Simulation summary

Calculations on gaseous IrHF3⁺ (cation of: trifluorohydridoiridium) with ωB97M-V//ωB97X-D3(BJ) yield a ground-state spin multiplicity of 1.
With PBEsol + defect scattering theory, we obtain for interstitial Ni in CoSi2 in Fm-3m (remark: not checked against measurements) a residual resistivity in the dilute limit of 6.16 μΩ cm per at.%.
With ωB97M-V//PBE0-D3(BJ), we obtain for the gas-phase reaction [GaH2(NMe2)]2 → 2 GaH2(NMe2) (remark: not checked against measurements) a dissociation enthalpy at 298 K of 187.6 kJ/mol, a Gibbs energy of reaction at 298 K and 1 bar of 131 kJ/mol, a Gibbs energy of reaction at 500 K and 1 bar of 92 kJ/mol and a Gibbs energy of reaction at 700 K and 1 bar of 54 kJ/mol.
With ωB97X-D3(BJ), we obtain for gaseous PCl2(NHMe)⁻ (doublet, in loosely held pieces, anion of: dichloro(methylamino)phosphine) a Hirshfeld charge on the P atom of 0.07 e, a least positive Hirshfeld charge on one Cl atom of -0.73 e, a most positive Hirshfeld charge on one Cl atom of -0.22 e, a Hirshfeld spin population on the P atom of 0.69, a lowest Hirshfeld spin population on one Cl atom of 0.00 and a highest Hirshfeld spin population on one Cl atom of 0.10.
Calculations on CH3CH2CH2CH2* → CH3CH2CH2CH* + H* on Co/Si-terminated CoSi(100) with optB88-vdW//rev-vdW-DF2 (remark: not checked against measurements) yield a reaction energy (each species adsorbed separately) of 0.50 eV.
With ωB97X-D3(BJ), we obtain for gaseous Mo(CO)(N2)⁺ (sextet, cation of: carbonyl(dinitrogen)molybdenum) a Hirshfeld charge on the Mo atom of 0.61 e, a Hirshfeld charge on the carbonyl ligand of 0.19 e, a Hirshfeld charge on the dinitrogen ligand of 0.20 e, a Hirshfeld spin population on the Mo atom of 4.64, a Hirshfeld spin population on the carbonyl ligand of 0.24 and a Hirshfeld spin population on the dinitrogen ligand of 0.12.
Calculations on the reaction acac* → CH3C(CH)O* + CH3CO* on Al/Co-terminated CoAl(110) (acac: acetylacetonate) with harmonic transition-state theory on rev-vdW-DF2 (remark: this method missed its lab check on barriers) yield a log10 of the forward rate constant in s⁻¹ (200 °C) of 7.1, a log10 of the forward rate constant in s⁻¹ (300 °C) of 8.2, a log10 of the forward rate constant in s⁻¹ (400 °C) of 9.0 and a log10 of the backward rate constant in s⁻¹ (300 °C, per site at unit coverages) of 5.8.
With PBEsol, we obtain for GaN (gallium nitride) in P6_3mc, No. 186 (WZ, isotropic in-plane tensile strain in (10-10), out-of-plane σzz = 0) (remark: past the first instability in r2SCAN) a mean in-plane true stress (at 14% biaxial strain) of 31.7 GPa, a mean in-plane true stress (at 16% biaxial strain) of 32.1 GPa, a mean in-plane true stress (at 18% biaxial strain) of 31.9 GPa and a mean in-plane true stress (at 20% biaxial strain) of 30.6 GPa.
Calculations on dichlorobis(cyclopentadienyl)hafnium adsorbed on a full inhibitor layer of butanethiol (bound by BuSH + OH* → C4H9S* + H2O; 3.3 per nm²) on a-HfO2 slab with 6.7 surface OH per nm² (at a gas pressure of 10 Pa, in a 1.19 nm² simulation cell) with transition-state theory on ωB97M-V//r2SCAN+rVV10 (remark: not checked against measurements; one patch of a glass that a learned potential made; with estimated vibrations) yield a log10 of the equilibrium fractional coverage by the intact molecule, ignoring reactions (250 °C) of -5.3.
With r²SCAN, we obtain for the Σ43 (761)[-111] symmetric tilt grain boundary in fcc Al (remark: not checked against measurements) a work of separation to the crystal's plain, relaxed faces of 1.74 J/m² and a work of cleaving the perfect crystal on the boundary's planes of 2.25 J/m².
Calculations on Fe_i in zinc-blende boron arsenide with DD-RSH-CAM (remark: a lower state may be missing; this method missed its lab check) yield a lowest stable charge of 0.00 e.
Calculations on the splitting of a free MoFCl2 molecule into neutral MoFCl and Cl fragments with B2GP-PLYP-D3(BJ)//ωB97X-D3(BJ) (remark: not checked against measurements) yield a bond dissociation energy at 0 K of 4.08 eV.
With PBEsol, we obtain for the step along [1-10] on the (110) surface of WSi2 (C11b structure, unreconstructed, one layer high, from the vicinal (1 1 -1) surface with terraces 7.8 Å wide, lowest-energy edge termination in PBEsol at midway chemical potentials, whose least coordinated atom is Si with 5 neighbours, with 1 more Si atom per period than the crystal and its terraces would have) a lowering of the step energy by relaxation (per period) of 64 meV, a number of missing neighbours per period (within 3.13 Å, beyond the terraces') of 4, a step period of 4.53 Å and a step height of 2.27 Å.
With r²SCAN, we obtain for an O atom (bonded to 3 Ga; 2.73 Å from the defect) at an O vacancy (charge 0; the missing O was bonded to 3 Ga; nearest metals Ga at 1.6 Å, Ga at 1.6 Å, Ga at 3.0 Å, Ga at 3.1 Å and Ga at 3.8 Å) in amorphous Ga2O3 (remark: such values missed their lab check; a learned potential made the glass; the sign means little, as η is near 1) a quadrupole coupling C_Q of ¹⁷O of -3.82 MHz and a field-gradient asymmetry η of 0.90.
Calculations on Hf0.5Zr0.5O2 (Pca2₁) doped with Ge at 6.25% of the cation sublattice ((111) film, +1% biaxial strain, one Hf15Zr15Ge2O64 SQS, lowest-barrier unconstrained switching path found, 32 f.u.) with HSE06 on r2SCAN+rVV10 geometries (remark: the saddle is unconfirmed) yield a computed band gap (at the transition state) of 5.84 eV.
With scalar-relativistic r2SCAN, we obtain for the isolated neutral B–Sb diatomic system (lowest-lying state found, unrestricted orbitals) a net number of unpaired spins (1.6 Å apart) of 0.00, a net number of unpaired spins (1.8 Å apart) of 2 and a net number of unpaired spins (2 Å apart) of 2.
With PBEsol ΔSCF on r2SCAN geometries, we obtain for a F_O-Si_In pair in bixbyite indium oxide in Ia-3, No. 206 (charge +2, on the In site with 6 O at 2.13 to 2.23 Å, atom: Si with 4 O at 1.67 to 1.70 Å, part of the defect) (remark: such values missed their lab check; the frozen core may make Si's shifts 10 to 20% too large) a core-level Si 2p binding-energy shift (relative to Si on In's site at charge +1) of -0.11 eV.
Calculations on HfNBr adsorbed on Hf/N-terminated HfN(100) with RPBE//rev-vdW-DF2 (remark: the same calculation in rev-vdW-DF2 missed its lab check) yield a formation energy (against Hf(s), HBr(g), NH3(g) and H2(g)) of -1.81 eV.
With LDA, we obtain for wurtzite GaN with Zn on 8.33% of the cation sites and Ti on 8.33% of the cation sites ((0001) film at 0% biaxial strain, one quasi-random Ga40Zn4Ti4N48 cell) (remark: not checked against measurements) an electromechanical coupling kt² of 2.2 %.
Calculations on wurtzite GaN alloyed with Mg and Ti at 12.5% and 12.5% of the cation sites, respectively (stress-free, Ga36Mg6Ti6N48 SQS supercell, one configuration) with HSE06 on r2SCAN+rVV10 geometries (remark: this method missed its lab check) yield a computed band gap (counting any defect levels) of 2.69 eV.
With harmonic transition-state theory on optB88-vdW//rev-vdW-DF2, we obtain for Al(CH3CH(CH3)O)I* → AlI* + CH3CH(CH3)O* on the Al-terminated γ-TiAl(110) surface (remark: the same calculation in rev-vdW-DF2 missed its lab check on barriers) a log10 of the forward rate constant in s⁻¹ (200 °C) of 5.7, a log10 of the forward rate constant in s⁻¹ (300 °C) of 6.9, a log10 of the forward rate constant in s⁻¹ (400 °C) of 7.7 and a log10 of the backward rate constant in s⁻¹ (300 °C, per site at unit coverages) of 9.8.
With binary-encounter-Bethe (BEB) theory on Hartree-Fock orbitals with an ωB97M-V threshold, we obtain for gaseous HfF4(NH3) (name: amminetetrafluorohafnium) (remark: not checked against measurements; Hartree-Fock's electronic state may differ from DFT's) an electron-impact ionization rate coefficient (Maxwellian electrons, kT = 2 eV) of 2.3e-17 m³/s, an electron-impact ionization rate coefficient (Maxwellian electrons, kT = 3 eV) of 3.8e-16 m³/s, an electron-impact ionization rate coefficient (Maxwellian electrons, kT = 5 eV) of 4.5e-15 m³/s and an electron-impact ionization rate coefficient (Maxwellian electrons, kT = 10 eV) of 3.8e-14 m³/s.
With B3LYP-D4/C-PCM with no outer waters, we obtain for the neutral complex [SiF4(H2O)2] in water (S = 0 state in an octahedral environment) a O-H bond length of the most positive H of 0.974 Å, a zero-point energy of 165.5 kJ/mol and a coordination number of Si of 6.
Calculations on monoclinic (P21/c) Hf0.5Zr0.5O2 with V on 6.25% of cation sites and N on 3.12% of anion sites (stress-free, Hf15Zr15V2O62N2 SQS supercell, one configuration) with r2SCAN+rVV10 (remark: not checked against measurements) yield a Hill bulk modulus of 179 GPa and a Hill shear modulus of 93 GPa.